DFT results

- bare Ru(0001) versus methylated amorphous SiO2 (a model of SiOCH), with 2.8 Si-CH3 and 1.4 OH per nm², initial uptake of (2,4-dimethylpentadienyl)(ethylcyclopentadienyl)ruthenium after the inhibitor aniline (100 Pa; a layer with a one-molecule gap in each cell wherever it stays), precursor at 10 Pa: transition-state theory on optB88-vdW//r²SCAN+rVV10 (no better than guessing on published processes) (remark: r2SCAN+rVV10 missed its lab check on sticking probabilities; first steps on ideal surfaces, not a film's selectivity; one patch of a glass that a learned potential made; the slab may have a lower form; this approach missed its lab check on selectivity; uptake on Ru(0001) may be too high; uptake on SiOCH is rough) log10 of the uptake rate on Ru(0001) over that on SiOCH (250 °C) 7.7, log10 of the uptake rate on Ru(0001) over that on SiOCH (350 °C) 6.8